Computed values

[LDA] Ca2HgO3 (P-3m1) (remark: doubtful: it includes the strain energy of another functional's geometry): E_f = -2.37 eV per atom
[r²SCAN] hexagonal HIOSr (P63mc): directionally averaged hole effective mass (harmonic mean) = 0.889 mₑ
[HSE06] CoAuAg4Sn6 (P-3m1) (remark: doubtful: it includes the strain energy of another functional's geometry): E_f = 0.09 eV per atom
[MACE-MPA-0 (machine-learned potential)] hexagonal CuGa2Ti6 (P-62m): K0 = 111 GPa
[MACE-MPA-0 (machine-learned potential)] orthorhombic Cu2Te4TiZn (Aem2): min. optical phonon freq. at Γ (imag. as negative) = 33.71 1/cm
[r²SCAN] rhombohedral Ga6InN7 (R3m), under uniaxial strain of -1.5% in the [1-100] direction: directionally averaged hole effective mass (harmonic mean) = 0.589 mₑ, energy relative to the unstrained structure = 2.294 meV atom⁻¹, uniaxial normal stress (compression negative) = -3.887 GPa
[GAM] Zn2Hg2SSe3 (P3m1), +2.4% biaxial strain in the (0001) plane, other dimensions held: energy relative to the unstrained structure = 7.975 meV atom⁻¹, average in-plane normal stress (+ tensile, − compressive) = 1.995 GPa
[HSE12s] In5GaP2As4 (P4mm): computed energy gap = 0.00 eV